ZrPtSSe₃ (space group P3m1), (0001) in-plane biaxial strain of +1.5% | r²SCAN+D3(BJ) | out-of-plane strain normal to (0001): -1.294 %